formula & case & method & remark & result \\
\hline
monoclinic ZrO2 & pair made of the H interstitial and a Sc substitutional on Zr (H_i–Sc_Zr), charge -1, spin 1/2, about C1 symmetry, nucleus: O with 1 H at 0.98 Å, 1 Sc at 2.14 Å and 2 Zr at 2.22 to 2.24 Å, 2.22 Å from the atom with the most spin & r²SCAN on HSE06 geometries & this charge is never the stable one; in a test radical the isotropic part was over 25% off the all-electron value & isotropic ¹⁷O hyperfine constant A_iso -5.03 MHz; A_dip(¹⁷O) (A∥ = A_iso + 2A_dip) -3.36 MHz \\
baddeleyite-type HfO2 & pair made of the H interstitial and a Ca substitutional on Hf (H_i–Ca_Hf), charge 0, spin 1/2, about C1 symmetry, nucleus: O with 3 Hf at 2.10 to 2.15 Å and 1 O at 2.31 Å, 2.31 Å from the atom with the most spin & DFT-HSE06 & this charge is never the stable one & isotropic ¹⁷O hyperfine constant A_iso -53.0 MHz; A_dip(¹⁷O) (A∥ = A_iso + 2A_dip) -53.5 MHz; ¹⁷O quadrupole coupling constant -5.08 MHz; nuclear quadrupole coupling asymmetry η 0.28; spin density integrated over the atom's Voronoi cell 0.327 electrons; s-projected spin magnetization within the atom's PAW sphere 0.009 electrons \\
sapphire (Al2O3) & pair made of the H interstitial and a Hf substitutional on Al (H_i–Hf_Al), charge -1, spin 1/2, about C1 symmetry, nucleus: O with 3 Al at 1.83 to 1.88 Å and 1 Hf at 2.07 Å, 2.07 Å from the atom with the most spin & DFT-HSE06 & - & isotropic ¹⁷O hyperfine constant A_iso 0.79 MHz; A_dip(¹⁷O) (A∥ = A_iso + 2A_dip) -5.89 MHz; ¹⁷O quadrupole coupling constant 2.43 MHz; nuclear quadrupole coupling asymmetry η 0.38; spin density integrated over the atom's Voronoi cell 0.059 electrons; N_p↑ − N_p↓ in the atom's PAW sphere 0.014 electrons \\
beta-Ga2O3 & pair made of a Li substitutional on Ga and a Fe substitutional on Ga (Li_Ga–Fe_Ga), charge +1, spin 3, on the Ga site with 4 O at a mean 1.84 Å and the Ga site with 6 O at a mean 2.00 Å, about C1 symmetry, nucleus: O with 3 Ga at 1.85 to 2.01 Å, 5.79 Å from the atom with the most spin & DFT-HSE06 & - & isotropic ¹⁷O hyperfine constant A_iso -6.63 MHz; A_dip(¹⁷O) (A∥ = A_iso + 2A_dip) -4.52 MHz; ¹⁷O quadrupole coupling constant 2.92 MHz; nuclear quadrupole coupling asymmetry η 0.13; spin density integrated over the atom's Voronoi cell 0.153 electrons; s-projected spin magnetization within the atom's PAW sphere 0.006 electrons \\